First-principles data

When an O vacancy with added 2 H near the interface of SiO2 on relaxed Si0.25Ge0.75(001) (0.0 Å from interface 1 on the amorphous SiO<sub>2</sub> side) is calculated with hybrid DFT (HSE06) (remark: one site in one model; one charge is only metastable; the passivant doesn't stay bonded at the defect; this method missed its lab check), the E<sub>t</sub> − E<sub>v</sub> (+2/+1), Si<sub>0.25</sub>Ge<sub>0.75</sub> is -0.04 eV, the E<sub>t</sub> − E<sub>v</sub> (+2/0), Si<sub>0.25</sub>Ge<sub>0.75</sub> is -1.54 eV and the E<sub>t</sub> − E<sub>v</sub> (+1/0), Si<sub>0.25</sub>Ge<sub>0.75</sub> is -3.05 eV.